crystal, space group, functional, electron effective mass [m_e]
PbSiGe3O9, P-6c2, r2SCAN, 0.80
Ca4NiS6, R-3c, r2SCAN, 0.40